Computed values

Calculations on amorphous Mg51Si28Al21 oxide with a learned potential yield a mass density ρ_m of 2.772 g cm⁻³, an atomic number density of 82.79 atoms/nm³ and a coordination number averaged over all cations of 4.483.

With r²SCAN+rVV10, we obtain for a-(SnO2)0.824(Ga2O3)0.176 (remark: a learned potential made the glass) a material density of 6.225 g cm⁻³, a modulus of elasticity of 119 GPa, an average number of nearest neighbors per cation of 5.52, a bond length averaged over all bonds of 2.024 angstrom and a ΔE_f of -1.80 eV/atom.

With r²SCAN+rVV10, we obtain for a-(SnO2)0.761(Al2O3)0.087(WO3)0.152 (remark: a learned potential made the glass) a material density of 6.258 g cm⁻³, a modulus of elasticity of 122 GPa, an average number of nearest neighbors per cation of 5.67, a bond length averaged over all bonds of 2.011 angstrom and a ΔE_f of -2.00 eV/atom.

With r²SCAN+rVV10, we obtain for a-Al0.46Ba0.2Mg0.19Si0.15O1.073N0.204 (remark: a learned potential made the glass) a material density of 3.688 g cm⁻³, a modulus of elasticity of 102 GPa, an average number of nearest neighbors per cation of 4.88, a bond length averaged over all bonds of 2.150 angstrom and a ΔE_f of -2.83 eV/atom.